Calculated properties

Compound & System & Theory & Cu-O distance at the transition state (a bond that the reaction breaks) [Å] & Cu-N distance at the transition state (a bond that the reaction breaks) [Å] & Lower bound on the transition state's imaginary frequency [cm-1] \\
\hline
clean Ru(0001) surface & reaction Cu(dmap)2 → Cu(dmap)* + dmap* (Cu(dmap)2 = bis(1-dimethylamino-2-propoxo)copper), 1.57 nm² cell & r2SCAN+rVV10 & 2.20 & 3.05 & 59 \\